Simulation summary

surface reaction CH2CH(CH2)O* + O* ⟶ CH2CH(CH)O* + OH* on the Mo(321) slab; rev-vdW-DF2 (remark: this method missed its lab check); barrier height from the separately adsorbed reactants: 1.77 eV
the reaction cyclo[CH(O)CHCHCHCHCH]* + O* → cyclo[CCHCH(O)CHCHCH]* + OH* on Ir(111); r²SCAN+rVV10//rev-vdW-DF2 (remark: the same calculation in rev-vdW-DF2 missed its lab check); barrier height from the separately adsorbed reactants: 1.83 eV
reaction MoOCl4* + SiH3* → MoOCl3* + SiH3Cl* on Si-terminated hexagonal MoSi2(10-11); RPBE//rev-vdW-DF2 (remark: close to its periodic image, so may depend on the cell's size; only an estimate, as no saddle converged; further bonds break past the saddle); barrier height from the separately adsorbed reactants: 1.72 eV
elementary step *RuCl4 + *SiH3 → *RuCl3 + *SiH3Cl on the Ru–Si-terminated RuSi(110) surface (CsCl structure); r²SCAN+rVV10//rev-vdW-DF2 (remark: the same calculation in rev-vdW-DF2 missed its lab check; the saddle is only one stage's, and another may be higher; DFT didn't follow the whole path); barrier height from the separately adsorbed reactants: 0.50 eV
the reaction Cu(Cp)* + H* → Cu* + CpH* on Cu(111); optB88-vdW//rev-vdW-DF2 (remark: the same calculation in rev-vdW-DF2 missed its lab check; only an estimate, as no saddle converged); barrier height from the separately adsorbed reactants: 1.29 eV
cyclo[C(C(CH2)2)CH(O)CHC(CH2)CHCH]_ad + O_ad → cyclo[C(C(CH2)2)CH(O)CHC(CH)CHCH]_ad + OH_ad on the (0001) surface of Ru; optB88-vdW//rev-vdW-DF2 (remark: the same calculation in rev-vdW-DF2 missed its lab check); barrier height from the separately adsorbed reactants: 2.04 eV
reaction Ta(CH3)* + H* → Ta* + CH4* on N-terminated ε-TaN(10-11); rev-vdW-DF2 (remark: this method missed its lab check; the saddle is only one stage's, and another may be higher; DFT didn't follow the whole path); barrier height from the separately adsorbed reactants: 1.55 eV
Cl ligand transfer (C5H5)TiCl3(a) + AlCl3(a) → (C5H5)TiCl2(a) + AlCl4(a) on the (110) face of Al3Ti terminated by aluminum; RPBE//rev-vdW-DF2 (remark: a lower path, on which other bonds change too, may exist); barrier height from the separately adsorbed reactants: 1.07 eV